Simulation summary

With ωB97X-D3(BJ), we obtain for gaseous CuO2⁻ (triplet, anion of: copper dioxide) a Hirshfeld charge on the Cu atom of 0.17 e, a Hirshfeld charge on each O atom of -0.58 e, a Hirshfeld spin population on the Cu atom of 0.34 and a Hirshfeld spin population on each O atom of 0.83.
With ωB97X-D3(BJ), we obtain for gaseous Cu(hfac)(vtms)⁻ (doublet, anion of: (hexafluoroacetylacetonato)(vinyltrimethylsilane)copper) a Hirshfeld charge on the Cu atom of 0.51 e, a Hirshfeld charge on the hexafluoroacetylacetonato ligand of -1.27 e, a Hirshfeld charge on the vinyltrimethylsilane ligand of -0.24 e, a Hirshfeld spin population on the Cu atom of 0.02, a Hirshfeld spin population on the hexafluoroacetylacetonato ligand of 0.98 and a Hirshfeld spin population on the vinyltrimethylsilane ligand of 0.00.
With ωB97X-D3(BJ), we obtain for gaseous CuH(hfac)⁺ (singlet, rearranged, cation of: (hexafluoroacetylacetonato)hydridocopper) a Hirshfeld charge on the Cu atom of 0.61 e.
With ωB97X-D3(BJ), we obtain for gaseous CuCl(NH2)⁻ (singlet, anion of: amidochlorocopper) a Hirshfeld charge on the Cu atom of 0.10 e, a Hirshfeld charge on the Cl atom of -0.58 e and a Hirshfeld charge on the amido ligand of -0.51 e.
Calculations on gaseous CuCl(PH3)⁺ (doublet, cation of: chloro(phosphine)copper) with ωB97X-D3(BJ) yield a Hirshfeld charge on the Cu atom of 0.57 e, a Hirshfeld charge on the Cl atom of 0.02 e, a Hirshfeld charge on the phosphine ligand of 0.41 e, a Hirshfeld spin population on the Cu atom of 0.39, a Hirshfeld spin population on the Cl atom of 0.58 and a Hirshfeld spin population on the phosphine ligand of 0.03.
Calculations on gaseous CuCp(OH2)⁺ (doublet, rearranged, cation of: aqua(cyclopentadienyl)copper) with ωB97X-D3(BJ) yield a Hirshfeld charge on the Cu atom of 0.50 e and a Hirshfeld spin population on the Cu atom of 0.14.
Calculations on gaseous Cu(NMe2)2⁻ (singlet, anion of: bis(dimethylamido)copper) with ωB97X-D3(BJ) yield a Hirshfeld charge on the Cu atom of 0.23 e and a Hirshfeld charge on each dimethylamido ligand of -0.61 e.
With ωB97X-D3(BJ), we obtain for gaseous CuCp(OH2) (name: aqua(cyclopentadienyl)copper) a Hirshfeld charge on the Cu atom of 0.31 e, a Hirshfeld charge on the cyclopentadienyl ligand of -0.48 e and a Hirshfeld charge on the aqua ligand of 0.17 e.
Calculations on gaseous CuCl(NH2) (name: amidochlorocopper) with ωB97X-D3(BJ) yield a Hirshfeld charge on the Cu atom of 0.45 e, a Hirshfeld charge on the Cl atom of -0.42 e, a Hirshfeld charge on the amido ligand of -0.04 e, a Hirshfeld spin population on the Cu atom of 0.39, a Hirshfeld spin population on the Cl atom of 0.06 and a Hirshfeld spin population on the amido ligand of 0.56.
With ωB97X-D3(BJ), we obtain for gaseous CuCp(CNMe)⁻ (doublet, anion of: (cyclopentadienyl)(methyl isocyanide)copper) (remark: the ion is at best metastable) a Hirshfeld charge on the Cu atom of 0.29 e, a Hirshfeld charge on the cyclopentadienyl ligand of -0.70 e, a Hirshfeld charge on the methyl isocyanide ligand of -0.59 e, a Hirshfeld spin population on the Cu atom of 0.14, a Hirshfeld spin population on the cyclopentadienyl ligand of 0.03 and a Hirshfeld spin population on the methyl isocyanide ligand of 0.83.
Calculations on gaseous Cu(hfac) (name: (hexafluoroacetylacetonato)copper) with ωB97X-D3(BJ) yield a Hirshfeld charge on the Cu atom of 0.47 e and a Hirshfeld charge on the hexafluoroacetylacetonato ligand of -0.47 e.
With ωB97X-D3(BJ), we obtain for gaseous Cu(vtms)⁻ (singlet, in loosely held pieces, anion of: (vinyltrimethylsilane)copper) a Hirshfeld charge on the Cu atom of -0.80 e.